Computed values

formula & system & method & remark & result \\
\hline
Al(N(CH3)2)3 adsorbed on Al/Cu-terminated θ-CuAl2(101) & - & rev-vdW-DF2 & this method missed its lab check & E_ad (negative = bound) -2.40 eV; energy of formation from Al(s), CH4(g), NH3(g) and H2(g) 2.57 eV \\
N2 adsorbed on hydroxylated bixbyite In2O3(111) with 3.4 × 10¹⁴ bridging OH per cm² & molecular adsorption, coverage 0.56 nm⁻² & rev-vdW-DF2//r2SCAN+rVV10 & not checked against measurements & energy of adsorption, negative when adsorption is favorable -0.14 eV \\